PET-OMat-S (machine-learned potential) predicts that TiMoAl2 (Imm2) has a bulk elastic modulus of 139 GPa.